rhombohedral YRh4Ga3 (#166) was studied in r2SCAN, where its unscreened Drude plasma energy equals 4.05 eV, its lowest unscreened intraband plasma energy over electric-field directions equals 2.75 eV, its first (lowest) plasmon energy equals 15.16 eV, its solar absorptance of an opaque sample equals 47 %, its daylight transmittance of a 10 nm film equals 24 % and its width of the energy range where the principal components of Re ε differ in sign equals 0.00 eV.
Within r2SCAN, orthorhombic Pa2H5 (#72) is found to have an unscreened Drude plasma energy of 3.35 eV, a lowest unscreened intraband plasma energy over electric-field directions of 3.07 eV, a first (lowest) plasmon energy of 16.81 eV, a quasi-static Q_LSPR (−ε_1/ε_2) at 633 nm of 0.53, a solar absorptance of an opaque sample of 43 % and a daylight transmittance of a 10 nm film of 44 %.
La4GePS2 (P2/m) was studied in r2SCAN+rVV10, where its unscreened Drude plasma energy equals 3.28 eV, its first (lowest) plasmon energy equals 11.83 eV, its solar absorptance of an opaque sample equals 67 %, its daylight transmittance of a 10 nm film equals 55 %, its width of the energy range where the principal components of Re ε differ in sign equals 0.00 eV and its average imaginary part of the interband relative permittivity (800–2500 nm) equals 4.7.
Within r2SCAN, hexagonal Nb4C2BiS (#187) is found to have an unscreened Drude plasma energy of 4.47 eV, a lowest unscreened intraband plasma energy over electric-field directions of 3.27 eV, a first (lowest) plasmon energy of 20.99 eV, a quasi-static Q_LSPR (−ε_1/ε_2) at 633 nm of 0.41, a solar absorptance of an opaque sample of 37 % and a daylight transmittance of a 10 nm film of 24 %.
Within r2SCAN, monoclinic Ni2Bi3Te (#12) is found to have an unscreened Drude plasma energy of 3.28 eV, a lowest unscreened intraband plasma energy over electric-field directions of 2.27 eV, a first (lowest) plasmon energy of 16.48 eV, a quasi-static Q_LSPR (−ε_1/ε_2) at 633 nm of 0.04, a solar absorptance of an opaque sample of 40 % and a daylight transmittance of a 10 nm film of 20 %.
Within r2SCAN, tetragonal Pt15ZnSn4 (#123) is found to have an unscreened Drude plasma energy of 2.04 eV, a lowest unscreened intraband plasma energy over electric-field directions of 1.34 eV, a first (lowest) plasmon energy of 22.42 eV, a solar absorptance of an opaque sample of 40 %, a daylight transmittance of a 10 nm film of 10 % and a width of the energy range where the principal components of Re ε differ in sign of 0.00 eV.
Within r2SCAN, cubic La6NiSn2 (#225) is found to have an unscreened Drude plasma energy of 2.99 eV, a first (lowest) plasmon energy of 9.55 eV, a quasi-static Q_LSPR (−ε_1/ε_2) at 633 nm of 0.20, a solar absorptance of an opaque sample of 42 %, a daylight transmittance of a 10 nm film of 31 % and an average imaginary part of the interband relative permittivity (800–2500 nm) of 40.
Within r2SCAN, hexagonal Hg2Tl6Sb (#189) is found to have an unscreened Drude plasma energy of 4.03 eV, a lowest unscreened intraband plasma energy over electric-field directions of 3.51 eV, a first (lowest) plasmon energy of 10.11 eV, a quasi-static Q_LSPR (−ε_1/ε_2) at 633 nm of 0.15, a solar absorptance of an opaque sample of 33 % and a daylight transmittance of a 10 nm film of 16 %.
Within r2SCAN, orthorhombic MgPdZn2Ga (#63) is found to have an unscreened Drude plasma energy of 6.30 eV, a lowest unscreened intraband plasma energy over electric-field directions of 5.76 eV, a first (lowest) plasmon energy of 13.67 eV, a quasi-static Q_LSPR (−ε_1/ε_2) at 633 nm of 0.27, a solar absorptance of an opaque sample of 30 % and a daylight transmittance of a 10 nm film of 17 %.
Within r2SCAN, tetragonal Cu12GaAl3 (#123) is found to have an unscreened Drude plasma energy of 8.58 eV, a first (lowest) plasmon energy of 16.64 eV, a quasi-static Q_LSPR (−ε_1/ε_2) at 633 nm of 2.0, a solar absorptance of an opaque sample of 22 %, a daylight transmittance of a 10 nm film of 46 % and a width of the energy range where the principal components of Re ε differ in sign of 0.00 eV.
La3Rh3Ga (Cmcm) was studied in r2SCAN, where its unscreened Drude plasma energy equals 2.57 eV, its lowest unscreened intraband plasma energy over electric-field directions equals 1.96 eV, its first (lowest) plasmon energy equals 11.13 eV, its solar absorptance of an opaque sample equals 43 %, its daylight transmittance of a 10 nm film equals 24 % and its width of the energy range where the principal components of Re ε differ in sign equals 0.00 eV.
Within r2SCAN, orthorhombic Nb2Ge (#62) is found to have an unscreened Drude plasma energy of 3.29 eV, a lowest unscreened intraband plasma energy over electric-field directions of 2.80 eV, a first (lowest) plasmon energy of 20.02 eV, a solar absorptance of an opaque sample of 42 %, a daylight transmittance of a 10 nm film of 20 % and a width of the energy range where the principal components of Re ε differ in sign of 0.00 eV.
La4AsP2Te (P2/m) was studied in r2SCAN+rVV10, where its unscreened Drude plasma energy equals 3.22 eV, its lowest unscreened intraband plasma energy over electric-field directions equals 3.13 eV, its first (lowest) plasmon energy equals 0.99 eV, its spectral width of the transmission window above the plasmon equals 0.28 eV, its solar absorptance of an opaque sample equals 67 % and its daylight transmittance of a 10 nm film equals 51 %.
Within r2SCAN, rhombohedral LaScAs2 (#166) is found to have an unscreened Drude plasma energy of 1.53 eV, a first (lowest) plasmon energy of 15.47 eV, a solar absorptance of an opaque sample of 61 %, a daylight transmittance of a 10 nm film of 37 %, a width of the energy range where the principal components of Re ε differ in sign of 0.00 eV and an average imaginary part of the interband relative permittivity (800–2500 nm) of 9.0.
Sr12Cu6In (Im-3) was studied in r2SCAN, where its unscreened Drude plasma energy equals 1.82 eV, its first (lowest) plasmon energy equals 6.99 eV, its quasi-static Q_LSPR (−ε_1/ε_2) at 633 nm equals 0.41, its solar absorptance of an opaque sample equals 41 %, its daylight transmittance of a 10 nm film equals 43 % and its average imaginary part of the interband relative permittivity (800–2500 nm) equals 32.
rhombohedral Tl3(SeO4)2 (#166) was studied in r2SCAN+rVV10, where its unscreened Drude plasma energy equals 1.53 eV, its lowest unscreened intraband plasma energy over electric-field directions equals 0.25 eV, its first (lowest) plasmon energy equals 0.88 eV, its threshold photon energy ħω_ib for interband absorption equals 2.21 eV, its spectral width of the transmission window above the plasmon equals 1.33 eV and its solar absorptance of an opaque sample equals 84 %.